First-principles data

Crystal	System	Functional	Remark	¹⁷O quadrupolar coupling constant C_Q [MHz]
a-InGaZnO4 model prepared by cooling at 3 K/ps	O atom (bonded to 2 Ga and 1 Zn; 3.47 Å from the defect) at an O vacancy (charge +2; the missing O was bonded to 1 Ga and 2 Zn; nearest metals Ga at 2.0 Å, Zn at 2.1 Å, Zn at 2.7 Å, Ga at 3.1 Å and Ga at 3.1 Å)	LAK on r²SCAN geometries	such values missed their lab check; a learned potential made the glass; the structure isn't a minimum in HSE06; includes a lasting rearrangement of the glass	4.48